Calculations on Ti<sub>4</sub>MnAl<sub>3</sub> (space group P4/mmm) (ISPIN = 1) with DFT (r2SCAN) yield a calculated density of 4.47 g/cm³, an energy of cohesion of 4.39 eV atom⁻¹ and a density of states at the Fermi energy of 0.903 per eV per atom.

Calculations on Sc<sub>2</sub>CrMoN<sub>5</sub> (space group P2<sub>1</sub>/c) with DFT (r2SCAN) yield a calculated density of 5.35 g/cm³, a formation energy ΔE<sub>cp</sub> relative to the most competing phases of 95 meV per atom and an energy of cohesion of 5.80 eV atom⁻¹.

Calculations on T′-phase neodymium cuprate with r²SCAN+U yield a calculated density of 7.21 g/cm³. In experiments on it, the density is 7.3 g/cm³ (tetragonal).

With r²SCAN+rVV10, we obtain for monoclinic selenium (space group P2<sub>1</sub>/c) (ISPIN = 1) a calculated density of 4.41 g/cm³ and an energy of cohesion of 2.68 eV atom⁻¹. As measured, Se (P3121) has a cohesive energy of 2.35 eV per atom (sublimation energy). As measured, Se (β, P21/c) has a density of 4.8 g/cm³.

Calculations on MnSnS<sub>2</sub> (space group Pnma) with r²SCAN+rVV10 yield a calculated density of 4.28 g/cm³, a formation energy ΔE<sub>cp</sub> relative to the most competing phases of 32 meV per atom and an energy of cohesion of 4.05 eV atom⁻¹.

With r²SCAN+rVV10, we obtain for SnSbTe (space group R-3m) a calculated density of 6.22 g/cm³, a formation energy ΔE<sub>cp</sub> relative to the most competing phases of 14 meV per atom, an energy of cohesion of 3.10 eV atom⁻¹ and a density of states at the Fermi energy of 0.04 per eV per atom.

With DFT (r2SCAN), we obtain for hexagonal MnNiGe (space group P63/mmc) a calculated density of 7.89 g/cm³, a formation energy ΔE<sub>cp</sub> relative to the most competing phases of 39 meV per atom, an energy of cohesion of 4.21 eV atom⁻¹ and a density of states at the Fermi energy of 0.31 per eV per atom.

Calculations on Ag2Ta2Se5 (space group P21/c) with r²SCAN+rVV10 yield a calculated density of 7.88 g/cm³, a formation energy ΔE<sub>cp</sub> relative to the most competing phases of 18 meV per atom, an energy of cohesion of 4.71 eV atom⁻¹ and a density of states at the Fermi energy of 0.32 per eV per atom.

With DFT (r2SCAN), we obtain for Li<sub>2</sub>Ti<sub>2</sub>Te<sub>3</sub> (space group P6<sub>3</sub>/mmc) a calculated density of 4.97 g/cm³, a formation energy ΔE<sub>cp</sub> relative to the most competing phases of 110 meV per atom and an energy of cohesion of 3.63 eV atom⁻¹.

With DFT (r2SCAN), we obtain for Hf<sub>2</sub>Sb (space group Pnnm) a calculated density of 11.87 g/cm³, a formation energy ΔE<sub>cp</sub> relative to the most competing phases of -7 meV per atom, an energy of cohesion of 5.66 eV atom⁻¹ and a density of states at the Fermi energy of 0.53 per eV per atom.

With r²SCAN+U, we obtain for Cr<sub>5</sub>VO<sub>10</sub> (space group P-1) a calculated density of 4.92 g/cm³.

Calculations on Ta<sub>2</sub>WO<sub>7</sub> (space group C2/m) with r²SCAN+rVV10 yield a calculated density of 8.10 g/cm³, a formation energy ΔE<sub>cp</sub> relative to the most competing phases of 87 meV per atom, an energy of cohesion of 7.25 eV atom⁻¹ and a density of states at the Fermi energy of 0.13 per eV per atom.

Calculations on Al<sub>2</sub>CO<sub>5</sub> (space group P-1) with r²SCAN+rVV10 yield a calculated density of 2.86 g/cm³, a formation energy ΔE<sub>cp</sub> relative to the most competing phases of 32 meV per atom and an energy of cohesion of 6.27 eV atom⁻¹.

Calculations on Sr2ZnCoO4 (space group Pmc21) with r²SCAN+U yield a calculated density of 5.12 g/cm³ and a formation energy ΔE<sub>cp</sub> relative to the most competing phases of 111 meV per atom.

Calculations on Ti<sub>6</sub>Cr<sub>6</sub>Ge<sub>5</sub>Sb (space group P-62m) with DFT (r2SCAN) yield a calculated density of 6.39 g/cm³, a formation energy ΔE<sub>cp</sub> relative to the most competing phases of 71 meV per atom, an energy of cohesion of 4.33 eV atom⁻¹ and a density of states at the Fermi energy of 0.37 per eV per atom.

Calculations on NaFe2Cl8 (space group C2/m) with r²SCAN+U+rVV10 yield a calculated density of 2.22 g/cm³ and a formation energy ΔE<sub>cp</sub> relative to the most competing phases of 111 meV per atom.

With r²SCAN+U, we obtain for Zn<sub>2</sub>Ni<sub>2</sub>O<sub>5</sub> (space group C2/m) a calculated density of 6.07 g/cm³.

With r²SCAN+rVV10, we obtain for Y<sub>5</sub>C<sub>2</sub>As<sub>4</sub> (space group C2/m) a calculated density of 5.35 g/cm³, a formation energy ΔE<sub>cp</sub> relative to the most competing phases of 59 meV per atom, an energy of cohesion of 5.88 eV atom⁻¹ and a density of states at the Fermi energy of 0.18 per eV per atom.

With DFT (r2SCAN), we obtain for K<sub>5</sub>CdP<sub>2</sub>I (space group P6<sub>3</sub>/mmc) a calculated density of 2.53 g/cm³ and an energy of cohesion of 2.21 eV atom⁻¹.

Calculations on MnGeTe2 (space group Pmn21) with r²SCAN+rVV10 yield a calculated density of 5.53 g/cm³, a formation energy ΔE<sub>cp</sub> relative to the most competing phases of 38 meV per atom and an energy of cohesion of 3.41 eV atom⁻¹.

Calculations on Ca<sub>2</sub>RuIn (space group P4/mmm) with DFT (r2SCAN) yield a calculated density of 5.23 g/cm³, an energy of cohesion of 3.22 eV atom⁻¹ and a density of states at the Fermi energy of 0.611 per eV per atom.

Calculations on Mo3N4 (space group Pnnm) with DFT (r2SCAN) yield a calculated density of 7.52 g/cm³, an energy of cohesion of 5.70 eV atom⁻¹ and a density of states at the Fermi energy of 0.03 per eV per atom.

Calculations on Ta<sub>2</sub>VN<sub>5</sub> (space group Cmc2<sub>1</sub>) with DFT (r2SCAN) yield a calculated density of 8.23 g/cm³ and an energy of cohesion of 6.64 eV atom⁻¹.

With r²SCAN+U, we obtain for CuCd<sub>4</sub>O<sub>5</sub> (space group I4/m) a calculated density of 7.98 g/cm³ and a formation energy ΔE<sub>cp</sub> relative to the most competing phases of 69 meV per atom.